Calculated properties

DFT-r2SCAN run on GeIrMn2 in P4/mmm, #123 finished: net moment = 0.00 μB/atom
r2SCAN+U run on VOF in P-1 finished: volume = 10.8 Å³/atom
r2SCAN+U run on Fe2O5SiSr in Cc, #9 finished: density = 4.23 g/cm³, energy above competing phases = 73 meV/atom
r2SCAN+rVV10 run on Cu2Mo2S5 in P-1 finished: energy of formation = -0.70 eV/atom
r2SCAN+U+rVV10 run on Cr2O5Sn in Pnna, #52 finished: volume = 10.6 Å³/atom
DFT-r2SCAN run on Mo2O5Si in P63/mmc, #194 finished: calculated band gap = 0.00 eV
DFT-r2SCAN run on LiN3Si2 (10-10) surface in P61, #169 finished: ionization energy = 5.25 eV
AFQMC on cohesion (against r2SCAN+rVV10) run on AgMoRbS4 in I-4, #82 finished: correction by AFQMC to the cohesive energy = -0.07 eV per atom
DFT-r2SCAN run on Ge2Mn2Ni in P-6m2, #187 finished: net moment = 0.00 μB/atom
DFT-r2SCAN run on Mg2CdBi2 in P-4m2 finished: density = 6.05 g/cm³, energy above competing phases = 60 meV/atom, cohesive energy = 1.97 eV/atom, states at Fermi level = 0.07 per eV per atom
r2SCAN+rVV10 run on As3S6Sc in C2/m, #12 finished: volume = 23.2 Å³/atom
DFT-r2SCAN run on Mg2Te3Zn (010) surface in Cmc21, #36 finished: surface energy = 0.32 J/m2
DFT-r2SCAN run on Al2MgN4Si (230) surface in Pc, #7 (remark: may be polar) finished: surface energy = 2.24 J/m2
DFT-r2SCAN run on hexagonal nickel antimonide (10-12) surface, no spin finished: work function = 4.77 eV
DFT-r2SCAN run on Co2O5P in C2/c, #15 finished: largest atomic moment = 2.75 μB, magnetisation = 0.00 T
DFT-r2SCAN run on TaW in Fd-3m, #227 finished: bulk modulus = 259 GPa